* the gas-phase dissociative ionization e⁻ + WF(OH) → W(OH)⁺ + F + 2 e⁻: PBE0-D3(BJ)//ωB97X-D3(BJ) (remark: not checked against measurements; a ground state's spin is unsure) thermochemical threshold energy at 0 K 13.38 eV
* gas-phase ion-pair formation e⁻ + SnCpCl3 → SnCl3⁻ + Cp⁺ + e⁻: ωB97M-V//ωB97X-D3(BJ) (remark: not checked against measurements) thermochemical threshold energy at 0 K 6.43 eV
* polar dissociation of an isolated ReO<sub>2</sub> molecule to ReO⁺ and O⁻ by electron impact: CCSD(T)//ωB97X-D3(BJ) (remark: not checked against measurements; a ground state's spin is unsure) thermochemical threshold energy at 0 K 13.80 eV
* gas-phase dissociative ionization e⁻ + Sn(NMe2) → Sn + NMe2⁺ + 2 e⁻: CCSD(T)//ωB97X-D3(BJ) (remark: not checked against measurements; an atom's spin-orbit lowering may be too small; a ground state's spin is unsure; the ion is taken intact, though it has a lower isomer) thermochemical threshold energy at 0 K 11.52 eV
* gas-phase dissociative ionization e⁻ + LaH(vinyl)2 → LaH(vinyl) + C2H3⁺ + 2 e⁻: B2GP-PLYP-D3(BJ)//ωB97X-D3(BJ) (remark: not checked against measurements) thermochemical threshold energy at 0 K 11.97 eV
* gas-phase dissociative ionization e⁻ + EtPO3H2 → CH3CH2PO2OH + H⁺ + 2 e⁻, parent molecule: ethylphosphonic acid: ωB97M-V//ωB97X-D3(BJ) (remark: not checked against measurements) thermochemical threshold energy at 0 K 18.30 eV
* gas-phase negative ion formation via e⁻ + HOI → OH + I⁻: r2SCAN-D4//ωB97X-D3(BJ) (remark: not checked against measurements) thermochemical threshold energy at 0 K -1.07 eV
* the gas-phase dissociative ionization e⁻ + GaH2Ph → GaHPh + H⁺ + 2 e⁻: PBE0-D3(BJ)//ωB97X-D3(BJ) (remark: not checked against measurements) thermochemical threshold energy at 0 K 16.96 eV
* gas-phase dissociative electron attachment e⁻ + AsH2(tBu) → AsH2⁻ + tBu: CCSD(T)//ωB97X-D3(BJ) (remark: not checked against measurements) thermochemical threshold energy at 0 K 1.21 eV
* gas-phase ion-pair formation e⁻ + WCp(CO)2(NO) → W(CO)2(NO)⁺ + Cp⁻ + e⁻: PBE0-D3(BJ)//ωB97X-D3(BJ) (remark: not checked against measurements) thermochemical threshold energy at 0 K 10.87 eV
* gas-phase dissociative ionization e⁻ + TiMeCl → TiCl⁺ + CH3 + 2 e⁻: PBE0-D3(BJ)//ωB97X-D3(BJ) (remark: not checked against measurements) thermochemical threshold energy at 0 K 9.71 eV
* gas-phase dissociative electron attachment e⁻ + InMe(iPr) → In(iPr)⁻ + CH3: ωB97M-V//ωB97X-D3(BJ) (remark: not checked against measurements) thermochemical threshold energy at 0 K 0.96 eV
* the gas-phase dissociative ionization e⁻ + SiCl2(PH3) → SiCl(PH3) + Cl⁺ + 2 e⁻: B2GP-PLYP-D3(BJ)//ωB97X-D3(BJ) (remark: not checked against measurements) thermochemical threshold energy at 0 K 16.99 eV
* gas-phase dissociative ionization e⁻ + ZnEt(SiMe3) → Zn(SiMe3)⁺ + C2H5 + 2 e⁻: ωB97M-V//ωB97X-D3(BJ) (remark: not checked against measurements) thermochemical threshold energy at 0 K 8.58 eV
* the gas-phase dissociative electron attachment e⁻ + AsHEt → AsH⁻ + C2H5: B2GP-PLYP-D3(BJ)//ωB97X-D3(BJ) (remark: not checked against measurements) thermochemical threshold energy at 0 K 1.37 eV
* gas-phase dissociative electron attachment e⁻ + Cu(NEtMe) → Cu⁻ + NEtMe: B2GP-PLYP-D3(BJ)//ωB97X-D3(BJ) (remark: not checked against measurements) thermochemical threshold energy at 0 K 0.89 eV
* dissociative ionization of gaseous PtOCl into PtO + Cl⁺ + 2 e⁻ by electron impact: ωB97M-V//ωB97X-D3(BJ) (remark: not checked against measurements; a ground state's spin is unsure; spin-contaminated) thermochemical threshold energy at 0 K 16.32 eV
* gas-phase negative ion formation via e⁻ + AgCl(C<sub>2</sub>H<sub>4</sub>) → Ag(C<sub>2</sub>H<sub>4</sub>) + Cl⁻: r2SCAN-D4//ωB97X-D3(BJ) (remark: not checked against measurements) thermochemical threshold energy at 0 K 0.77 eV
* gas-phase dissociative ionization e⁻ + GaMe(tBu) → GaMe⁺ + tBu + 2 e⁻: ωB97M-V//ωB97X-D3(BJ) (remark: not checked against measurements) thermochemical threshold energy at 0 K 8.71 eV
* gas-phase ion-pair formation e⁻ + MoO(Me-amd)2 → Mo(Me-amd)2⁺ + O⁻ + e⁻, Me-amd: N,N'-dimethylacetamidinato: r2SCAN-D4//ωB97X-D3(BJ) (remark: not checked against measurements) thermochemical threshold energy at 0 K 10.90 eV
* gas-phase dissociative electron attachment e⁻ + Hf(CH2tBu)Cl3 → HfCl3 + CH2tBu⁻: r2SCAN-D4//ωB97X-D3(BJ) (remark: not checked against measurements) thermochemical threshold energy at 0 K 3.11 eV
* gas-phase dissociative electron attachment e⁻ + In(NMe2) → In⁻ + NMe2: PBE0-D3(BJ)//ωB97X-D3(BJ) (remark: not checked against measurements; an atom's spin-orbit lowering may be too small) thermochemical threshold energy at 0 K 1.98 eV
* gas-phase dissociative ionization e⁻ + ZrCp(OH) → ZrCp⁺ + OH + 2 e⁻: PBE0-D3(BJ)//ωB97X-D3(BJ) (remark: not checked against measurements) thermochemical threshold energy at 0 K 10.92 eV
* HfO⁻ formation by electron attachment to gas-phase HfOBr with loss of a neutral bromine atom: r2SCAN-D4//ωB97X-D3(BJ) (remark: not checked against measurements; includes a large, rough spin-orbit shift) thermochemical threshold energy at 0 K 3.14 eV